DFT results

| compound | symmetry | case | theory | computed smallest direct gap [eV] |
|---|---|---|---|---|
| lead indium niobate | Amm2 | -2% (100) biaxial strain | mBJ | 3.659 |